Computed values

Compound  Symmetry  Case  Theory  Remark  Number of unpaired electrons (q = +2)  Number of unpaired electrons (q = +1)
Co1 O6 Sr2 Ta1  Fm3̄m, no. 225  Ta-on-Co antisite (TaCo)  r2SCAN with HSE06 band edges  further charges may be stable  0.00  1